Calculations on trigonal Pb<sub>4</sub>Cd<sub>2</sub>Se<sub>5</sub>Te (space group P-3m1, trigonal) with PET-OMat-S (machine-learned potential) yield a heat of formation of -0.50 eV per atom.
With r2SCAN, we obtain for orthorhombic Ti<sub>8</sub>SnGeN<sub>4</sub>O<sub>2</sub> (space group Imm2, orthorhombic) (-1.2% biaxial strain parallel to (001)) an average volume per atom of 11.5 A^3/atom.
Calculations on monoclinic CsRbO<sub>2</sub> (space group C2/c, monoclinic) with HSE06 yield a calculated bandgap of 3.30 eV.
Calculations on monoclinic Sn<sub>3</sub>Se<sub>4</sub> (space group C2/m, monoclinic) (under 4.5 GPa) with r2SCAN yield a calculated bandgap of 0.00 eV.
Calculations on Hg8Ag (space group I4/mmm) (on the lattice of Au8Ag) with r2SCAN yield a density of states within about 0.2 eV of the Fermi energy of 0.295 states/eV per atom.
With r2SCAN+rVV10+SOC, we obtain for TiAu4 (space group I4/m) (+1% biaxial strain in the (001) plane) an average volume per atom of 16.6 A^3/atom.
With r2SCAN, we obtain for tetragonal Lu<sub>2</sub>SnTe (space group I-42d, tetragonal) (in the In<sub>2</sub>SnTe lattice) a calculated minimum direct band gap of 0.467 eV.
With LAK, we obtain for Ag2CuAl2 (space group I4/mmm) (on the lattice of Ag2CuIn2) a density of states within about 0.2 eV of the Fermi energy of 0.324 states/eV per atom.
Calculations on triclinic C<sub>8</sub>H<sub>12</sub>Cl<sub>4</sub>N<sub>4</sub>O<sub>2</sub>V<sub>2</sub> (space group P-1, triclinic) (under 1 GPa) with optB88-vdW+U yield a magnetic moment per atom of 0.06 μB/atom.
Calculations on trigonal AgNi<sub>8</sub>CuSn<sub>2</sub> (space group P3m1, trigonal) with LDA (remark: doubtful: it includes the strain energy of another functional's geometry) yield a heat of formation of 0.06 eV per atom.
With PBEsol, we obtain for USb2 (space group Pnma) a magnetic moment per atom of 0.70 μB/atom.
Calculations on trigonal LaLiCdAs<sub>2</sub> (space group P3m1, trigonal) (+1.5% biaxial (0001) strain at constant perpendicular cell length) with mTASK yield a hole effective mass m<sub>h</sub>* harmonically averaged over directions of 0.308 m₀.
Calculations on trigonal BaFeIrO<sub>6</sub> (space group P312, trigonal) (under 1.5 GPa) with r2SCAN-L (remark: doubtful) yield a maximum spin magnetic moment on a single atom of 1.914 μ_B.
Calculations on n-butane (C<sub>4</sub>H<sub>10</sub>) (under 2 GPa) with HSE06+D3 yield an average volume per atom of 6.6 A^3/atom.
With SevenNet-l3i5 (machine-learned potential), we obtain for SrZn2PbTe4 (space group P2/m) a lowest zone-center optical phonon frequency (negative if imaginary) of -86.80 cm^-1.
Calculations on Cu2Cr3VS8 (space group R-3m) with PBEsol yield a calculated bandgap of 0.00 eV.
With PET-OMat-S+D3(BJ) (machine-learned potential), we obtain for monoclinic As<sub>4</sub>Se<sub>5</sub> (space group P2<sub>1</sub>/m, monoclinic) a K<sub>0</sub> of 15 GPa.
Calculations on Hf2Sn (space group I4/mmm) (+3% biaxial strain in the (001) plane, other dimensions held) with r2SCAN (remark: doubtful: the average over energy may be far from the value at the Fermi level itself, and can even change the other way) yield a density of states within about 0.2 eV of the Fermi energy of 0.473 states/eV per atom.
With rev-vdW-DF2, we obtain for cubic NaCaTlGe (space group F-43m, cubic) a K<sub>0</sub> of 34 GPa.
Calculations on Ba4Zr3O10 (space group I4/mmm) (at 4 GPa) with HSE06 yield a calculated minimum direct band gap of 4.923 eV.
With HSE06, we obtain for rhombohedral Ti<sub>2</sub>GaAl<sub>3</sub> (space group R-3m, rhombohedral) (in the Hf<sub>2</sub>GaAl<sub>3</sub> lattice) a K<sub>0</sub> of 83 GPa.
Calculations on tetragonal manganese mononitride (space group I4/mmm, tetragonal) (-1% biaxial strain parallel to (001)) with HSE06 yield a calculated bandgap of 0.00 eV.
Calculations on tetragonal TiPd<sub>5</sub>Si (space group P4/mmm, tetragonal) with r2SCAN yield a K<sub>0</sub> of 190 GPa.
Calculations on Cs2K2Mg4Sb3As (space group I4mm) with LDA yield a CBM effective mass of 0.16 m₀.